Calculated properties

Calculations on the reaction Mo(N(CH3)2)(NH)* → Mo(N(CH3)2)N* + H* on Mo/N-terminated β-Mo2N(001) with RPBE//rev-vdW-DF2 (remark: this method puts whole depositions too far uphill) yield a reaction energy relative to isolated adsorbed species, without coadsorbate interactions of 0.18 eV.
Calculations on the reaction SnCl4(g) → SnCl3* + Cl* (dissociative adsorption) at two bonded surface atoms (bare Ge and bare Ge) on otherwise H-terminated Ge(110) (1.36 nm² surface cell) with rev-vdW-DF2//r2SCAN+rVV10 (remark: not checked against measurements) yield a reaction energy from separated reactants to product of -2.11 eV.
With r2SCAN+rVV10, we obtain for the reaction Ru(CO)3(dmbd·H)* + H2 → Ru(CO)2(dmbd·H)(H2)* + CO on methylated amorphous SiO2 (a model of SiOCH), with 2.8 Si-CH3 and 1.4 OH per nm², carrying the product of O-H* + Ru(dmbd)(CO)3 → O-Ru(CO)3(dmbd·H)* (1.45 nm² supercell) (remark: not checked against measurements; one patch of a glass that a learned potential made; the slab may have a lower form) a ΔEr for forming the adsorbed products from the non-interacting reactants of 0.89 eV, a ΔE_rxn (separated reactants → separated products) of 1.06 eV and an energy of desorption of the volatile product of 0.17 eV.
Calculations on the formation of Mo(CH3NCH2)(N(CH3)2)3* and H* from Mo(N(CH3)2)4* on the (110) surface of Mo with Si preadsorbed at an areal density of 14.3 nm⁻² (surface cell area 1.75 nm²) with rev-vdW-DF2 (remark: this method puts whole depositions too far uphill; includes a transfer of charge that depends on the cell, and is probably overstated; an adsorbed state may be short-lived; the surface itself rearranges) yield a reaction energy relative to isolated adsorbed species, without coadsorbate interactions of -1.63 eV.
With optB88-vdW//rev-vdW-DF2, we obtain for H2(a) → 2 H(a) over Rh(111) predosed with Cl to 4.0 atoms/nm² (surface cell area 1.01 nm²) (remark: not checked against measurements) a reaction energy relative to isolated adsorbed species, without coadsorbate interactions of -0.27 eV.
Calculations on the reaction SiClI* → SiI* + Cl* on Ni-terminated δ-Ni2Si(100) (axes b < a < c) with r2SCAN+rVV10//rev-vdW-DF2 (remark: not checked against measurements; an adsorbate has partly split; a bond is so stretched that an adsorbate may be little more than its pieces) yield a reaction energy relative to isolated adsorbed species, without coadsorbate interactions of 0.07 eV.
With r2SCAN+rVV10//rev-vdW-DF2, we obtain for dissociation of adsorbed Co(CH2CHCH2) into Co(CH2CHCH)* and H* on Si-terminated CoSi2(111) (remark: this method puts whole depositions too far uphill) a reaction energy relative to isolated adsorbed species, without coadsorbate interactions of 0.33 eV.
Calculations on the reaction Hacac → acac* + H* (by O-H scission; Hacac = acetylacetone (enol)) on bare TiSi2 (C54) (001) (1.57 nm² supercell) with optB88-vdW//r2SCAN+rVV10 (remark: not checked against measurements; other bonds change too; the slab has a lower form) yield a ΔEr for forming the adsorbed products from the non-interacting reactants, with the surface annealed of -2.95 eV.
Calculations on *CH3C(C)C(C)CH3 → *CH3C(C)C(C)CH2 + *H over Ru(0001) with optB88-vdW//rev-vdW-DF2 (remark: not checked against measurements) yield a reaction energy relative to isolated adsorbed species, without coadsorbate interactions of 0.01 eV.
Calculations on the reaction MoO2Br2 → MoO2Br* + Br* on amorphous TiO2 surface with an OH density of 4.1 nm⁻² (1.46 nm² supercell) with optB88-vdW//r2SCAN+rVV10 (remark: not checked against measurements; one patch of a glass that a learned potential made) yield a ΔEr for forming the adsorbed products from the non-interacting reactants of -1.03 eV.
Calculations on the reaction SiH3F* → SiH3* + F* on Si-terminated Mo3Si(110) with RPBE//rev-vdW-DF2 (remark: not checked against measurements) yield a reaction energy relative to isolated adsorbed species, without coadsorbate interactions of 0.28 eV.
With PBE0-D3(BJ) on r2SCAN+rVV10 geometries, we obtain for the reaction Ge-S + H2O → Ge-OH + H-S of one molecule with one Ge-S bond in a-GeS2 (a single typical 2.23 Å bond between the attacked Ge (bound to 4 S) and the leaving S (bound to 2 Ge, bond angle 109°)) (remark: the same calculation in r2SCAN+rVV10 missed its lab check on reaction energies; a learned potential made the glass) a ΔrE relative to the infinitely separated molecule and glass, negative if exoergic of 0.53 eV.
With HSE06-D3(BJ)//r2SCAN+rVV10, we obtain for the etch step (*Si)2(*SiH)SiF + HF(g) → (*Si)(*SiH)SiF2 + *SiH (HF breaking the Si-Si back bond; doped with As; As in place of a subsurface Si, two bonds from the site) on Si(100)-(2×1), with one H on each dimer atom (1.18 nm² cell) (remark: not checked against measurements; a state is metallic, and so sensitive to the k-mesh; for very heavy doping, and the dopant's effect is uncertain by about 0.1 eV; its electronic state is in doubt) a product energy relative to the separated reactants of -0.52 eV.
With HSE06-D3(BJ)//r2SCAN+rVV10, we obtain for the reaction O-H* + MoO2(acac)2 → O-MoO(OH)(acac)2* (MoO2(acac)2 = bis(acetylacetonato)dioxomolybdenum) on amorphous WO3, OH coverage 4.1 nm⁻² (native WOx model) (1.46 nm² supercell) (remark: not checked against measurements; one patch of a glass that a learned potential made) a ΔEr for forming the adsorbed products from the non-interacting reactants of -0.76 eV.
Calculations on the reaction AlH2(hfac)* → AlH(hfac)* + H* on Al-terminated θ-CuAl2(001) (hfac: hexafluoroacetylacetonate) with r2SCAN+rVV10//rev-vdW-DF2 (remark: this method puts whole depositions too far uphill) yield a reaction energy relative to isolated adsorbed species, without coadsorbate interactions of 0.11 eV.
With rev-vdW-DF2//r2SCAN+rVV10, we obtain for the reaction MoO2Cl2 → MoOCl2* + O* at a full inhibitor layer of butanethiol (bound by BuSH → C4H9S* + ½ H2; 6.1 per nm²) on clean Co(0001) (1.47 nm² supercell) (remark: not checked against measurements; the inhibitors move aside, over an unknown barrier) a ΔEr for forming the adsorbed products from the non-interacting reactants of 1.06 eV.
Calculations on the reaction Si-C + H2S → Si-SH + H-C of one molecule with one Si-C bond in amorphous Si36N22C28H54 (SiCN:H, [H] = 39 at.%) (minimum from a search over such bonds) with r2SCAN on r2SCAN+rVV10 geometries (remark: the same calculation in r2SCAN+rVV10 missed its lab check on reaction energies; the glass is a bond-switching model) yield a ΔrE relative to the infinitely separated molecule and glass, negative if exoergic of -1.42 eV.
Calculations on the reaction CH2CHCH2* + O* → CH2CCH2* + OH* on Ir(211) with RPBE//rev-vdW-DF2 (remark: not checked against measurements) yield a reaction energy relative to isolated adsorbed species, without coadsorbate interactions of 0.51 eV.
Calculations on breakdown of Al(CH2CHCH2)(CH3)2 already adsorbed on Al/Ir-terminated IrAl(110) into Al(CH2CHCH2)(CH3)* and CH3* with optB88-vdW//rev-vdW-DF2 (remark: this method puts whole depositions too far uphill) yield a reaction energy relative to isolated adsorbed species, without coadsorbate interactions of -0.17 eV.
With optB88-vdW//rev-vdW-DF2, we obtain for the reaction Al(CH3)3* + ScBr3* → Al(CH3)3Br* + ScBr2* on Al/Sc-terminated Al3Sc(111) (remark: this method puts whole depositions too far uphill; an adsorbate has partly split) a reaction energy relative to isolated adsorbed species, without coadsorbate interactions of 1.05 eV.
With r2SCAN+rVV10, we obtain for the etch step *W + *Cl → WCl(g) (the W is an adatom, and takes Cl from the terrace) on W(110) with a terrace Cl coverage of 0.9 nm⁻² (1.13 nm² surface cell) (remark: not checked against measurements) a ΔE to the adsorbed final state, prior to desorption of 0.36 eV and a reaction energy to the adsorbed product in its lowest form found of 0.05 eV.
Calculations on the bond-breaking step that turns adsorbed AlI3 into adsorbed AlI2 plus iodine adatom on Al/Co-terminated CoAl(110) with rev-vdW-DF2 (remark: this method puts whole depositions too far uphill; an adsorbate has partly split; a bond is so stretched that an adsorbate may be little more than its pieces) yield a reaction energy relative to isolated adsorbed species, without coadsorbate interactions of -0.50 eV.
With RPBE//rev-vdW-DF2, we obtain for Ru(CH3)F4* → RuF4* + CH3* on Al-terminated RuAl(100) (remark: this method puts whole depositions too far uphill) a reaction energy relative to isolated adsorbed species, without coadsorbate interactions of -0.30 eV.
With r2SCAN+rVV10, we obtain for the reaction Hf(NMe2)4 → HfC8H24N4(H)* (in which the surface's O-H bond parts, with what it took from the surface in brackets; Hf(NMe2)4 = tetrakis(dimethylamido)hafnium) at a full inhibitor layer of butylamine (bound by BuNH2 + OH* → C4H10N* + H2O; 4.2 per nm²), less one molecule per cell, on amorphous HfO2 surface with an OH density of 6.7 nm⁻² (1.19 nm² supercell) (remark: not checked against measurements; one patch of a glass that a learned potential made) a ΔEr for forming the adsorbed products from the non-interacting reactants of -1.00 eV.